Calculated properties

GeSb4S7 (P-3m1), Al substituting for Ge, 1 in 4; PET-OMAD-S (machine-learned potential) (remark: doubtful: it includes the strain energy of another functional's geometry); substitutional energy -1.46 eV
rhombohedral BaSrPdAl (R3m, No. 160), neutral Pd-site vacancy, periodic cell with 28 atoms; r2SCAN meta-GGA; DOS near E$_F$ (about ±0.4 eV) 0.888 states/eV per atom
Fr2WBr6, (111) film, about 12 Å thick (on the ordered crystal's own axes), with I for the outermost Br; DFT (PBEsol); workfunction 4.18 eV
rhombohedral Ca$_2$LaAl$_9$ (R$\bar{3}$m, No. 166), substitutional Hf on the Ca site, 1 out of 8; HSE06 hybrid DFT; substitutional energy 0.45 eV
tetragonal MgPt$_5$Ga (P4/mmm, No. 123); v2-sregTM; DOS near E$_F$ (about ±0.4 eV) 0.737 states/eV per atom
tetragonal Fe$_2$MnGeN (I4/mcm, No. 140), (100) surface, film 5.1 angstroms in thickness; HSE06 hybrid DFT (remark: not the ground state; doubtful); workfunction 3.61 eV
rhombohedral Mg$_2$Cd$_2$S$_3$Te (R3m, No. 160), substitutional As on the Te site, 1 out of 4; r2SCAN meta-GGA; lattice parameter a 4.170 Å; c lattice constant 41.67 Å; average of the 4 shortest interatomic distances from the doping site 2.577 Å; relative variation of the volume per atom -1.550 %
tetragonal AcZnAsO (P4/nmm, No. 129), (101) surface, film 11.3 angstroms in thickness; HSE06 hybrid DFT; calculated energy gap 1.56 eV